- GaNbO4 (gallium orthoniobate) (I-4, no. 82): LDA conduction-band effective mass 0.81 m_e
- Ta3Li2 (I4/mmm, no. 139): PBEsol electronic density of states near the Fermi level (within about 0.2 eV) 0.741 states/eV per atom, Hill-averaged shear modulus G_H 33.69 GPa, isotropic Young's modulus in the Voigt–Reuss–Hill (VRH) scheme 86.45 GPa, single-crystal elastic constant C11 134.5 GPa, single-crystal elastic constant C12 81.14 GPa, single-crystal elastic constant C13 39.59 GPa
- ordered Hf0.2Zr0.8 (Immm, no. 71), (010) in-plane biaxial strain of +1%: HSE06 electronic density of states near the Fermi level (within about 0.2 eV) 0.603 states/eV per atom, energy difference ΔE with respect to the unstrained lattice 2.984 meV per atom, average in-plane stress (σ_xx + σ_yy)/2 (tensile > 0) 2.040 GPa
- NbInSn (Cmcm, no. 63): r2SCAN D_calc 8.690 g/cc, average nearest-neighbor distance 2.880 Å, unit cell dimension a 3.989 Å, cell length b 15.27 Å, length of lattice vector c 4.096 Å, mean bond length between the Nb site and its 12 nearest neighbours 3.134 Å